{"compound": "a free-standing (-111) film of 6 cation layers cut from monoclinic (P21/c) HfO2", "system": "bare, doped with 1 Nb for Hf and 1 N for O per 44 Å² cell, dopants in the second cation layer", "method": "LDA on r²SCAN+rVV10 geometries", "remark": "the same calculation in r2SCAN+rVV10 missed its lab check", "segregation energy from the film's middle (negative if favorable) [eV per Nb]": -0.185}